Calculated properties

Calculations on a (100)-oriented TiCoGe surface [Pnma] (slab thickness = 12.3 Å) with DFT-PBEsol yield a surface energy of 2.39 J/m2.
Calculations on a nanosheet of pyrophyllite dehydroxylate (Al2Si4O11) (2-layer slab) with HSE06+D3 yield an electron affinity of 1.91 eV.